Computed values

* Mn3(AsO4)2 in P21/c: r2SCAN+U density 4.32 g cm⁻³, energy relative to competing phases -17 meV/atom